First-principles data

crystal & space group & case & method & remark & result \\
\hline
VGeSb & - & (100) film, approximately 7 Å thick, indexed in the unit cell of the ordered structure & DFT (LDA) & - & density of states within about 0.2 eV of the Fermi level 0.778 states/eV per atom; spin polarisation near the Fermi level 4.89 %; largest spin moment on one atom 1.183 μB \\
low-temperature orthorhombic NaCN & Pmmn & (001) surface, 4.9 Å film & DFT-HSE06 & - & electron affinity 1.75 eV \\
KFeS3 & No. 166 & - & DFT-PBEsol & - & bulk modulus 34 GPa \\
YTaN2O & No. 26 & - & rMGGAC & doubtful & electron effective mass 1.06 m_e \\
(10-10) TaRh3 surface & No. 194 & slab thickness = 9.5 Å & r2SCAN+rVV10 & - & calculated band gap 0.00 eV \\
LaMnAl3 & No. 221 & - & DFT (LDA) & - & density of states within about 0.4 eV of the Fermi level 0.372 states/eV per atom \\
Zr3InC & No. 221 & neutral B interstitial (B_i), supercell size: 40 atoms & DFT-r2SCAN & - & largest shift of a host atom 0.122 Å \\
(010) Sr2SiO4 surface & No. 70 & slab thickness = 12.7 Å & DFT (LDA) & doubtful: it includes the strain energy of another functional's geometry & surface energy 1.25 J/m2 \\